Calculated properties

Within DFT (r2SCAN), Hf3ZnO (Cmcm) is found to have a net magnetic moment μ of 0.00 μB per atom.

Within DFT (r2SCAN), FeGa2Se4 (P-42m) is found to have a ΔH_f of -0.62 eV/atom.

Ni3Ir2 (C2/m) was studied in DFT (r2SCAN), where its V/N equals 12.0 A^3/atom.

Within DFT (r2SCAN), Zr7Pd16TlGa8 (Fm-3m) is found to have a ΔH_f of -0.68 eV/atom.

Sr2RuNbO6(001) (I4/m) was studied in DFT (r2SCAN), where its surface energy per unit area equals 1.32 J m⁻².

Interstitial hydrogen (H_i) in B2C18O4F12 (P21/c) was studied in r²SCAN+rVV10, against HSE06's band edges, where its energy separation between the deepest defect level and the nearest band edge equals 0.81 eV, its depth of the donor charge transition level from the CBM equals 1.02 eV and its H⁺ interstitial formation energy at the valence band edge equals 0.58 eV.

ZrNCl (zirconium nitride chloride) (R-3m) was studied in optB86b-vdW, where its net magnetic moment μ equals 0.00 μB per atom.

Within DFT (r2SCAN), YRh3As2 (C2/m) is found to have a net magnetic moment μ of 0.00 μB per atom.

Within r²SCAN+rVV10, CaZn4Te5 (P3m1) is found to have a V/N of 30.7 A^3/atom.

SmGeO(10-17) (R-3m) was studied in DFT (r2SCAN), where its surface energy per unit area equals 0.93 J m⁻².

Ag2HfTe3 (C2/m) was studied in r²SCAN+rVV10, where its calculated density equals 7.82 g/cm^3, its decomposition energy (negative if stable) equals 23 meV atom⁻¹ and its cohesion energy equals 3.93 eV/atom.

CdGa4As4S (R3m) was studied in the study of doping limits (r²SCAN, against HSE06's band edges), where its CBM energy minus n-type Fermi-level pinning energy equals -0.18 eV, its E_pin(p-type) − E_VBM equals -0.23 eV and its higher of the two doping limits, each measured into the gap from its band edge equals -0.18 eV.